With RPBE at r²SCAN's lattice, we obtain for a complex of N incorporated on the P sublattice and an interstitial H atom in zincblende gallium phosphide [F-43m] (charge 0, C3v symmetry, local vibrational mode: the 2nd highest of 4, a bend or wag of H across its bond to N, 2-fold degenerate) a harmonic wavenumber (64-site cell, one k-point) of 917 cm-1. With r²SCAN+rVV10, we obtain for the band of the Mo-C stretch of C bonded to three Mo, O and W (mixed with the skeletal bend at C bonded to O and W; skeletal bend at W bonded to five C and four Mo; the higher in wavenumber of 2 such; one mode per cell) at the reacting site after the step W(CO)6 → W(CO)5* + CO* on bare Mo(110) (1.1 nm² cell) (remark: such values missed their lab check in r2SCAN+rVV10; the product may have lower forms) a harmonic wavenumber of 459 cm-1.